Formula & Symmetry & Case & Functional & Remark & Highest-frequency Γ mode without LO–TO splitting [cm⁻¹] \\
\hline
rhombohedral InAl4N2P3 & R3m, rhombohedral & +3% biaxial strain parallel to (10-10) & DFT (r2SCAN) & without LO-TO splitting & 684 \\